{"formula": "Mg8IrAu2 intermetallic", "sg": "C2/m", "case": "(010) surface, terminated by Mg8IrAu2 over Mg8IrAu2", "xc": "r2SCAN meta-GGA", "Δz of surface Ir (positive away from the slab center) [Å]": -0.52, "Δz of surface Au (positive away from the slab center) [Å]": -0.17}
{"formula": "barium magnesium silicide Ba2Mg3Si4", "sg": "C2/m", "case": "(001) surface, terminated by Si over Ba", "xc": "r2SCAN meta-GGA", "Δz of surface Si (positive away from the slab center) [Å]": -0.03}